Computed values

Compound; Symmetry; Method; Result
intermetallic ZnNi₅; #189; MS-PBEl; "DOS near EF (about ±0.2 eV) 1.087 states/eV per atom; degree of spin polarisation around EF -63.24 %; maximum local spin moment 0.571 μ_B"
ScAgSe2; P3m1; MACE-MPA-0 (machine-learned potential); E_f -1.08 eV/atom
yttrium gallium aluminum nitride YGaAl₂N₄; #12; hybrid DFT (HSE06); mean bond length between the Y site and its 6 nearest neighbours 2.298 Å
Co₄P₄Se₃S; #146; HLE16; hole conductivity effective mass (directional harmonic mean) 0.383 mₑ